[r2SCAN+U shifted to the HSE06 gap] NiMg3O4 (Cmmm): onset of direct absorption at 1 per μm = 5.45 eV, calculated onset above band gap = 0.18 eV, onset of direct absorption at 10 per μm = 5.86 eV, direct absorption at 589 nm = 0.00 per μm, efficiency of an ideal solar cell 0.5 μm thick by direct absorption = 0.0 %
[DFT (r2SCAN)] LaAuGa3 (Cmcm): resistivity times mean free path along worst axis = 18.2 ×10⁻¹⁶ Ω m²